According to r2SCAN on r2SCAN+rVV10 geometries, the reaction Si-C + H2S → Si-SH + H-C of one molecule with one Si-C bond in amorphous SiOCN with 11 at.% H (Si40O40N18C10H14 model) (for cleavage of one typical 1.86 Å bond between the Si under attack (bound to 2 O, 1 N, 1 C) and the departing C (bound to 2 H, 2 Si, at 109°, 110° and 112° to that bond)) (remark: barely checked against measurements; the glass is a bond-switching model; probably about 0.2 eV too low, to judge by coupled cluster on molecules) has a transition-state energy (relative to the free gas and the empty glass) of 2.91 eV and an activation barrier (from the molecule's lowest state beside the bond) of 3.22 eV.
According to r2SCAN on r2SCAN+rVV10 geometries, the reaction Zn-O + NH3 → Zn-NH2 + H-O of one molecule with one Zn-O bond in vitreous InGaZnO4 (mean value for 2 representative bonds) (remark: barely checked against measurements; a learned potential made the glass; probably about 0.2 eV too low, to judge by coupled cluster on molecules; the search is unsure in glasses with a metal; the molecule may have easier ways to react; at some sites the attacked bond doesn't fully break) has a transition-state energy (relative to the free gas and the empty glass) of 2.21 eV.
According to r2SCAN on r2SCAN+rVV10 geometries, the reaction Al-N + H2S → Al-SH + H-N of one molecule with one Al-N bond in vitreous AlN (minimum encountered when sampling such bonds) (remark: barely checked against measurements; a learned potential made the glass; probably about 0.2 eV too low, to judge by coupled cluster on molecules; the search is unsure in glasses with a metal; the molecule may have easier ways to react; the attacked bond doesn't fully break) has a transition-state energy (relative to the free gas and the empty glass) of 2.30 eV.
According to rev-vdW-DF2 on r2SCAN+rVV10 geometries, the reaction Si-O + HBr → Si-Br + H-O of one molecule with one Si-O bond in regular-density glassy SiO2 (structure created by bond switching) (mean value for 3 representative bonds) (remark: barely checked against measurements; the glass is a bond-switching model; probably about 0.2 eV too low, to judge by coupled cluster on molecules; at some sites the attacked bond doesn't fully break; at some sites a higher saddle may lie on the way) has a transition-state energy (relative to the free gas and the empty glass) of 2.04 eV and an activation barrier (from the molecule's lowest state beside the bond) of 1.42 eV.
At the PBE0-D3(BJ) on r2SCAN+rVV10 geometries level, the reaction Si-C + H2S → Si-SH + H-C of one molecule with one Si-C bond in silicon oxycarbide (amorphous, 9 at% C, 0 at% H, model formula Si42C10O64) (one typical bond, r(Si–C) = 1.88 Å, CN(attacked Si) = 2 O + 2 C, CN(leaving C) = 4 Si, θ at C = 87°, 109°, 139° relative to the bond) (remark: barely checked against measurements; the glass is a bond-switching model; probably about 0.2 eV too low, to judge by coupled cluster on molecules) shows a transition-state energy (relative to the free gas and the empty glass) of 1.90 eV and an activation barrier (from the molecule's lowest state beside the bond) of 2.40 eV.
At the PBE0-D3(BJ) on r2SCAN+rVV10 geometries level, the reaction Y-O + NH3 → Y-NH2 + H-O of one molecule with one Y-O bond in vitreous Y2Si2O7 (single 2.26 Å Y–O bond, a low-TS, low-product choice, attacked Y linked to 8 O, leaving O linked to 1 Si and 2 Y at angles of 98° and 141° to the bond) (remark: barely checked against measurements; a learned potential made the glass; other bonds change too; probably about 0.2 eV too low, to judge by coupled cluster on molecules; the search is unsure in glasses with a metal; the attacked bond doesn't fully break) shows a transition-state energy (relative to the free gas and the empty glass) of -0.18 eV and an activation barrier (from the molecule's lowest state beside the bond) of 0.62 eV.
According to HSE06-D3(BJ)//r2SCAN+rVV10, the ligand transfer F* + SnCl4 → Cl* + SnFCl3, which hands Cl to a top In atom (originally bonded to 3 O and 3 F) on In2O3(111) (bixbyite, Ia-3, fluorinated surface, 3.4 F/nm²) (periodic surface cell, 1.78 nm² in area) (remark: r2SCAN+rVV10 missed its lab check on barriers; a higher saddle may lie on the way; the barrier may be largely the molecule's release from another site) has a transition-state energy (relative to the separated reactants) of -0.77 eV and a reverse barrier (from the adsorbed products) of 0.81 eV.
According to rev-vdW-DF2 on r2SCAN+rVV10 geometries, the reaction Ge-Ge + H2S → Ge-SH + H-Ge of one molecule with one Ge-Ge bond in amorphous GeSe (at one 2.5 Å bond picked for a low product and as typical, with the attacked Ge bonded to 3 Se and 1 Ge, and the leaving Ge to 4 Ge at angles of 82°, 107° and 112° to the bond) (remark: barely checked against measurements; a learned potential made the glass; probably about 0.2 eV too low, to judge by coupled cluster on molecules) has a transition-state energy (relative to the free gas and the empty glass) of 1.54 eV and an activation barrier (from the molecule's lowest state beside the bond) of 0.70 eV.
According to rev-vdW-DF2//r2SCAN+rVV10, the etch step (*Si)2(*SiCl)SnCl + Cl2(g) → (*Si)(*SiCl)SnCl2 + *SiCl (Cl2 breaking the Sn-Si back bond; Sn in place of the reacting Si atom) on Si(100)(2×1) with two Cl atoms per dimer (one on each Si) (simulation box with 1.18 nm² in-plane area) (remark: r2SCAN+rVV10 missed its lab check on barriers; a higher saddle may lie on the way; a lower path may exist) has a transition-state energy (relative to the separated reactants) of 0.23 eV.
At the HSE06-D3(BJ)//r2SCAN+rVV10 level, the etch step (*N)2(*NH)SiF + HF(g) + HF(g) → (*N)(*NH)SiF2 + *NH + HF(g) (HF breaking the Si-N back bond (to *N), with a second HF as the proton's relay) on amorphous Si3N4 substrate covered with NH2 at 4.3 per nm² and NH at 4.3 per nm² (cleavage of the 1.78 Å bond of the Si initially coordinated by F at 1.61 Å and N at 1.70, 1.78 and 1.82 Å, cell area 1.16 nm²) (remark: r2SCAN+rVV10 missed its lab check on barriers; a higher saddle may lie on the way; its edge-sharing tetrahedra may be unusually reactive; one patch of a glass that a learned potential made; one site of one small amorphous model; the surface is metastable, as it has a lower form) shows a transition-state energy (relative to the separated reactants) of 0.02 eV and a reverse barrier (from the adsorbed products) of 1.86 eV.
According to PBE0-D3(BJ) on r2SCAN+rVV10 geometries, the reaction W-O + HF → W-F + H-O of one molecule with one W-O bond in vitreous WO3 (at one 1.71 Å bond picked for a low transition state, with the attacked W bonded to 5 O, and the leaving O to 1 W) (remark: barely checked against measurements; a learned potential made the glass; its cells are open ones, with large voids; probably about 0.2 eV too low, to judge by coupled cluster on molecules; the search is unsure in glasses with a metal; the attacked bond doesn't fully break; a higher saddle may lie on the way) has a transition-state energy (relative to the free gas and the empty glass) of -0.31 eV and an activation barrier (from the molecule's lowest state beside the bond) of 0.00 eV.
According to PBE0-D3(BJ) on r2SCAN+rVV10 geometries, the reaction S-S + H2O → S-OH + H-S of one molecule with one S-S bond in vitreous GeS2 (mean value for 3 representative bonds) (remark: barely checked against measurements; a learned potential made the glass; probably about 0.2 eV too low, to judge by coupled cluster on molecules; many such bonds gave no path) has a transition-state energy (relative to the free gas and the empty glass) of 2.79 eV and an activation barrier (from the molecule's lowest state beside the bond) of 3.09 eV.